First-principles data

- Cl_i in amorphous Ga₂O₃, mean across sites: DD-PBE0 + transition-state theory with r2SCAN prefactors (remark: a learned potential made the glass; not checked against measurements; a lower hop is often missed; one hop doesn't show how mobile it is) log10 of the lowest-barrier hop's rate per second (charge -1, Cl moves to another place, at 100 °C) -11.8, log10 of the lowest-barrier hop's rate per second (charge -1, Cl moves to another place, at 250 °C) -4.7, log10 of the lowest-barrier hop's rate per second (charge -1, Cl moves to another place, at 400 °C) -0.8
- gaseous POBr3, name: tribromooxophosphorus: binary-encounter-Bethe (BEB) theory on G0W0 levels//ωB97X-D3(BJ) (remark: not checked against measurements) total electron-impact ionization cross section at 12 eV 0.282 Å², total electron-impact ionization cross section at 15 eV 2.47 Å², total electron-impact ionization cross section at 20 eV 6.39 Å², total electron-impact ionization cross section at 30 eV 11.5 Å², total electron-impact ionization cross section at 50 eV 15.5 Å², total electron-impact ionization cross section at 70 eV 16.1 Å²
- the reaction Ru(acac)2(CO)2* → Ru(acac)(CO)2* + acac* on Ru(0001) precovered with 7.5 O per nm², 1.59 nm² cell, acac: acetylacetonate: rev-vdW-DF2 (remark: this method missed its lab check on clean surfaces' barriers; any barrier to entering the layer is left out; only an estimate, as no saddle converged) energy of the transition state relative to the gas-phase reactant -1.08 eV
- non-crystalline In-Zn oxide of metal composition In:Zn = 5:1, O atom (neighbours In at 2.22 Å (which has 6 O), In at 2.22 Å (5 O), In at 2.25 Å (6 O), In at 2.29 Å (5 O); 2.43 Å from the defect) at an O vacancy (charge +2; the missing O was bonded to 3 In; nearest metals In at 2.3 Å, In at 2.4 Å, In at 2.4 Å, In at 3.2 Å and In at 3.5 Å): LAK on r2SCAN geometries (remark: such values missed their lab check; a learned potential made the glass) quadrupole coupling C_Q of ¹⁷O -2.70 MHz, field-gradient asymmetry η 0.63
- hydroxylated α-Al₂O₃(0001) slab bearing 15.3 bridging OH per square nanometer of surface, band of the antisymmetric Hf-O stretch of O bonded to two Al and Hf (mixed with the skeletal bend at Al bonded to six O; one mode per cell) at the reacting site before the step O-H* + (O)2HfCl2* → (O)3HfCl* + HCl (earlier: HfCl4 binds at O-H and loses Cl as HCl, then the grafted group loses Cl as HCl to another O-H), supercell cross-section 1.4 nm²: rev-vdW-DF2 (remark: not checked against measurements; less sure, as it couples to atoms that were held) infrared intensity (per cell, field normal to the surface) 51 km/mol
- OsAl in Pm-3m, free-standing 4.03 nm thick (110) film, 19 atomic layers: r2SCAN density of states at the Fermi level 0.656 states/(eV atom)
- BN in P6₃mc, wurtzite phase, under uniaxial tensile stress in the [101̄0] direction: r2SCAN stiffness of the softest long-wavelength acoustic wave (at 10% tensile strain) 181.2 GPa
- wurtzite GaN with Ca on 8.33% of the cation sites and Sn on 8.33% of the cation sites, stress-free, one quasi-random Ga40Ca4Sn4N48 cell, uniform polarization reversal through the layered hexagonal structure: r2SCAN (remark: the same calculation in r2SCAN+rVV10 missed its lab check; real films switch at far lower fields) intrinsic coercive field from the path's steepest slope (forward) 36.1 MV/cm, intrinsic coercive field from the path's steepest slope (backward) 33.9 MV/cm
- w-AlN, chromium dopant on an aluminum site (Cr_Al), total spin moment of 2 μB in the +1 charge state and 3 μB in the 0 charge state: DD-r2SCAN (remark: such barriers missed their lab check, and real ones can be far lower) Marcus capture barrier (electron capture at charge +1) 2.31 eV, classical capture barrier from the configuration-coordinate curves (hole capture at charge 0) 1.19 eV, Marcus capture barrier (hole capture at charge 0) 0.87 eV
- low-cristobalite SiO₂(101) (single-silanol coverage: 4.9 nm⁻²), band of the antisymmetric C-H stretch of CH3 bonded to Si (6 modes per cell) at the reacting site before the step O-SiMe3* + AlMe3 → O-AlMe2* + SiMe4 (earlier: SiMe3(NMe2) binds at O-H and loses NMe2 as HNMe2), supercell cross-section 1.6 nm²: r2SCAN+rVV10 (remark: not checked against measurements) infrared intensity (per cell, field normal to the surface) 17 km/mol
- rock-salt MgO, aluminum–nitrogen complex (Al_Mg–N_O), lowest-energy configuration for each charge state: DD-r2SCAN (remark: the pair may not be bound; not checked against measurements) transition level above valence band (+2/+1) 1.53 eV, pressure coefficient of the transition level's height above the valence band (+2/+1) -22 meV/GPa, pressure coefficient of the transition level's depth below the conduction band (+2/+1) 86 meV/GPa
- non-crystalline In–Ga–Zn oxide with [In]:[Ga]:[Zn] = 2:1:3, O atom (bonded to 1 In, 1 Ga and 1 Zn; 2.81 Å from the defect) at interstitial H (charge -1; as H on metal; nearest metals Ga at 1.6 Å, In at 2.1 Å, In at 2.9 Å, Zn at 3.4 Å and Ga at 3.7 Å): HSE06 on r2SCAN geometries (remark: such values missed their lab check; a learned potential made the glass; usually not the lowest form at this charge; includes a lasting rearrangement of the glass) quadrupole coupling C_Q of ¹⁷O 5.00 MHz
- non-crystalline In-Ga oxide of metal composition In:Ga = 1:5, Ga atom (bonded to 4 O; to 5 O without the defect; 3.90 Å from the defect) at an O vacancy (charge +2; the missing O was bonded to 3 Ga; nearest metals Ga at 1.9 Å, Ga at 2.2 Å, Ga at 2.8 Å, Ga at 3.0 Å and Ga at 3.3 Å): LAK on r2SCAN geometries (remark: such values missed their lab check; a learned potential made the glass; includes a lasting rearrangement of the glass) quadrupole coupling C_Q of ⁷¹Ga 19.4 MHz
- otherwise uncovered Si₀.₅Ge₀.₅(001)-2×1, commensurate with the silicon lattice at −2.0% strain, reaction SbH* → Sb* + H* (decomposition of an adsorbed fragment; the group's H moves to a surface Ge atom that is bonded to its site) bridging neighbouring atoms of two dimers in one row (Si and Si), periodic surface cell, 2.36 nm²: r2SCAN+rVV10 (remark: one random arrangement of the alloy; the reference surface relaxed to a lower form) zero-point correction to the activation barrier -0.06 eV, zero-point correction to the reaction energy 0.03 eV
- gas-phase dissociation BMe2(dmae)⁺ (in loosely held pieces) → BMe(dmae)⁺ + CH3, dmae: 2-dimethylaminoethoxo: ωB97M-V//ωB97X-D3(BJ) (remark: not checked against measurements) dissociation energy at 0 K 0.14 eV
- Ti substituting for Co at the Σ3 (112)[1-10] symmetric tilt grain boundary in fluorite CoSi2, one solute atom per 1.04 nm²: r2SCAN (remark: not checked against measurements; the fracture surfaces are metastable) Rice-Wang change in the work of separation per solute atom (negative if embrittling) (solute at its most stable site on either fracture surface) -1.67 eV, change in the work of separation per area (solute at its most stable site on either fracture surface) -0.26 J/m², free-surface segregation energy from its most stable form, off the lattice sites beside an empty Co site, in bulk CoSi2 (negative if bound) (solute at its most stable site on either fracture surface) -2.17 eV
- the aqueous cleavage of the Si-O bond of SiF3-OZr(OH)3 (a cluster model of a silicate of Zr) by water (helped by H3PO4), 3 further explicit waters, etchant at 1 mol/L, associative path: LC-ωPBE-D3(BJ)/SMD//B3LYP-D4 (remark: this method missed its lab check; the change with temperature is unreliable; the metal has fewer neighbors than in many solids, so may react far more easily than its film; the metal may hold too few waters; forms with a further bridge, which can be much lower, were left out) log10 of the Eyring rate per bond in s⁻¹ (80 °C, 1 mol/L of etchant) 5.5, log10 of the Eyring rate per bond in s⁻¹ (160 °C, 1 mol/L of etchant) 6.9
- reaction 1/2 [ScCl3]2(g) + 5/2 SiH2I2(g) → ScSi(s) + 3/2 SiCl2(g) + 5/2 H2(g) + 5 I(g): ωB97M(2) with measured sublimation enthalpies and rev-vdW-DF2's formation energy of the solid (remark: the same calculation in ωB97M-V missed its lab check) reaction enthalpy at 298 K 12.09 eV
- F at a subsurface interstitial site of Pd(111), 10.1 F/nm² adlayer (6 per cell), weakest-bound atom placed in its most stable position at most 2.15 Å beneath the surface, all others adsorbed: RPBE on rescaled rev-vdW-DF2 geometries (remark: the same calculation in rev-vdW-DF2 missed its lab check on pure metals; a host atom moved far off its site; metastable, as a structure with a displaced host atom lies lower; reference state: metastable, as a structure with a displaced host atom lies lower) energy relative to F on the surface 0.39 eV
- NbAl₃ in I4/mmm, vacancy-assisted zirconium migration, substitutional on the Al site, paired with V_Al: RPBE on r2SCAN geometries (remark: not checked against measurements; activation energies built on it missed their lab check) migration barrier (within the (001) plane) 1.29 eV, upper bound on the migration barrier (in all three dimensions) 1.72 eV, top of the highest hop in which the guest moves (above the lowest guest-vacancy pair) 1.29 eV
- HNMe2 adsorbed on bare TaC(100), coverage 0.78 per nm², intact: r2SCAN+rVV10 shortest bond from adsorbate N to surface Ta 2.39 Å, largest change in C-N bond length on adsorption 0.022 Å
- HfCp2Cl2 adsorbed on Si-terminated HfSi(210) (axes b < c < a): detailed balance with unit sticking on rev-vdW-DF2 (remark: this method missed its lab check on binding energies) log10 of the desorption rate constant in s⁻¹ (200 °C) -2.0, log10 of the desorption rate constant in s⁻¹ (300 °C) 1.5, log10 of the desorption rate constant in s⁻¹ (400 °C) 3.8
- a single Fe adatom on bare InAs(110): PBEsol (remark: the same calculation in r2SCAN+rVV10 missed its lab check on barriers; the adatom is metastable, as it's lower once it enters or rearranges the surface; it may sink or react before it hops; it lies within the top layers, so is no ordinary adatom; functionals disagree on its spin) hopping diffusion barrier in the easiest direction 0.329 eV
- one Si atom on free-standing pristine monolayer h-BN: r2SCAN+rVV10 (remark: bonds of the sheet break open; the atom probably desorbs more easily than it passes; assumes that the spin changes freely) zero-point correction to the barrier to pass through the sheet from where it lands 0.05 eV